Al2B4As3PSb2 (Cm) (-1.5% uniaxial strain along [010]) was studied in PET-OMat-S (machine-learned potential), where its E_strain equals 2.158 meV per atom and its uniaxial stress (+ tensile, − compressive) equals -2.458 GPa.